vapor-phase oxidative addition (OA) step MoCl₄ + N₂H₄ → Mo(NH₂)₂Cl₄ | transition-state theory with Eckart tunneling on PBE0-D3(BJ)//ωB97X-D3(BJ) (remark: the same calculation in ωB97M-V missed its lab check on rates; needs a change of spin, so may be far slower; may be far slower at low pressure) | log10 k_HPL (triplet pathway, T = 100 °C, k in cm³/molecule/s) -21.3 | log10 k_HPL (triplet pathway, T = 200 °C, k in cm³/molecule/s) -19.8 | log10 k_HPL (triplet pathway, T = 300 °C, k in cm³/molecule/s) -18.8 | log10 k_HPL (triplet pathway, T = 400 °C, k in cm³/molecule/s) -18.1
Cr₅B₃ (I4/mcm), DFT-r2SCAN optimised crystal structure | r²SCAN | Fermi velocity averaged over the Fermi surface 3.35 ×10⁵ m/s
gaseous S3, name: trisulfur | ωB97X-D3(BJ) | ω_1 (harmonic, 3 modes in ascending order) 269 cm-1 | ω_2 (harmonic, 3 modes in ascending order) 548 cm-1 | ω_3 (harmonic, 3 modes in ascending order) 736 cm-1
interstitial N₂ molecule in a-InGaO with In:Ga = 2:1, void-adjacent site where it sits as molecular N₂ in charge state 0, one N bonded to In at 2.58 Å and the other to no metal, EF at the CBM, relative to N₂ gas | r²SCAN (remark: a learned potential made the glass; not checked against measurements; without dispersion; one site in one model; includes a lasting rearrangement of the glass) | energy of formation for charge state 0 0.83 eV
zincblende silicon carbide, Sb-for-Si substitution (SbSi), in the q = +1 charge state | GGA-PBEsol (remark: from a small supercell, whose images affect the defect strongly) | diagonal element of the isotropic on-site force-constant matrix of Sb 28.1 eV/Å²
Ge in place of one Ni atom in the top plane of the ferromagnetic Ni(111) surface | rev-vdW-DF2 (remark: this method missed its lab check on pure metals) | E_f(Ge_Ni) vs. solid Ge and FM bulk Ni -1.64 eV | seg. energy (ref. like site at depth 4.0 Å, negative favors this site) -0.81 eV
reaction Si2H6* + Cl* → SiH3SiH2* + HCl* on Sc/Si-terminated ScSi(010) (axes c < a < b) | r2SCAN+rVV10//rev-vdW-DF2 (remark: the same calculation in rev-vdW-DF2 missed its lab check; the program warned about an electronic state; a reactant or product has no intact minimum) | ΔE‡ from the separately adsorbed reactants 2.95 eV
isolated system of one neutral chlorine atom and one neutral manganese atom, pair energy minus the sum of the isolated-atom energies, lowest state found | scalar-relativistic LDA (remark: not checked against measurements) | V(r = 1.1 Å) 38.84 eV | V(r = 1.2 Å) 23.75 eV | V(r = 1.3 Å) 13.67 eV | V(r = 1.4 Å) 6.948 eV | V(r = 1.5 Å) 2.495 eV | V(r = 1.6 Å) -0.392 eV
nonpolar layered hexagonal Al₀.₇₅Sc₀.₂₅N in which the layers are held flat, magnesium substitutes for 12.5% of the cations and 4.17% of the nitrogen sites are left empty to compensate, σ = 0, single SQS configuration, Al₃₀Sc₁₂Mg₆N₄₆ | DFT-LDA (remark: not checked against measurements) | energy relative to the wurtzite phase 5.2 meV per formula unit
gas-phase reaction PH2(OMe) → PH3 + HCHO | PBE0-D3(BJ) | magnitude of the imaginary vibrational frequency at the first-order saddle point 1074 cm-1 | breaking C-H bond length in the transition state 1.950 angstrom | breaking P-O bond length in the transition state 1.573 angstrom | P···H separation in the TS structure for the nascent bond 1.438 angstrom
low-density a-InGaZnO₄ model with ρ = 5.53 g·cm⁻³, O atom (bonded to 2 In and 1 Ga; 3.48 Å from the defect) at interstitial H (charge -1; as H on metal; nearest metals In at 1.8 Å, In at 2.0 Å, In at 3.3 Å, Zn at 3.4 Å and Ga at 3.4 Å) | LAK on r2SCAN geometries (remark: such values missed their lab check; a learned potential made the glass; usually not the lowest form at this charge) | ¹⁷O C_Q 4.50 MHz
P substitutional at the Se site of freestanding single-layer 1T-ZrSe₂ | rev-vdW-DF2 (remark: depends on the cell's size; a lower bound, as the guest's own compounds aren't counted; not checked against measurements) | neutral formation energy, Zr-rich, with P from black P -0.18 eV | neutral formation energy, Se-rich, with P from black P 1.76 eV